Calculated properties

[r2SCAN on HSE06 geometries] HfO2 (space group Pca21), Ti dopant on a Hf site (Ti_Hf), charge +1, spin 1/2, about C1 symmetry (remark: a lower, rearranged state exists; the electron may be partly the host's own): net spin on all the Hf atoms = -0.02 electrons, net spin on all the O atoms = 1.06 electrons, net spin on all the Ti atoms = -0.03 electrons